Simulation summary

compound & system & theory & remark & result \\
\hline
H-passivated GaN(0001), except at the reaction site & reaction NH3(g) + CH3* → NH2* + CH4(g) (exchange with a surface group; the molecule's H atom bonds to the surface group's C atom, and the rest of the molecule stays on the surface) at a surface Sc atom next to Ga, 0.75 ML H coverage, H on an adjacent Ga, 1.05 nm² surface cell & r2SCAN+rVV10 & - & R(H-C) in the transition-state geometry, new bond 1.45 Å; R(N-H) in the transition-state geometry, bond broken 1.31 Å; R(Sc-C) in the transition-state geometry, bond broken 2.28 Å; lower-bound estimate of the transition structure's imaginary frequency 1201 1/cm \\
aqueous reaction Si(OH)$_{3}$-OH + H$_{2}$F$_{3}$⁻ (Si–O bond scission) & 3 extra explicit H2O, [etchant] = 1 M, associative pathway & PBE0-D3(BJ)/SMD//B3LYP-D4 & this method missed its lab check; the change with temperature is unreliable & log10 of the Eyring rate constant per bond (s⁻¹) at 80 °C and 1 M etchant 3.5 \\
amorphous In-Ga-Zn-O (In:Ga:Zn = 3:1:2) & Zn atom (bonded to 4 O; 2.43 Å from the defect) at interstitial H (charge -1; as H on metal; nearest metals In at 1.7 Å, Zn at 2.4 Å, Zn at 2.4 Å, Zn at 2.5 Å and In at 2.8 Å) & r²SCAN & not checked against measurements; a learned potential made the glass; usually not the lowest form at this charge; without the cell's charged background, about 0.2 eV higher per unit of positive charge; with the core hole its sign may differ & initial-state Zn 1s core-level shift (CLS) from the mean Zn binding energy in the defect-free film -0.28 eV; Zn 1s binding energy shift without final-state effects, relative to the same atom in the absence of the defect -0.20 eV \\
bimolecular gas-phase abstraction step SiH3 + PtCl2(CO)2 → SiH3Cl + PtCl(CO)2 & - & ωB97X-D3(BJ) & - & R_Pt–Cl (reacting bond in reactant 1) 2.28 Å; Mayer bond order of the reacting Pt-Cl bond in the first reactant 0.81; Hirshfeld atomic charge on platinum in reactant 1 0.33 e \\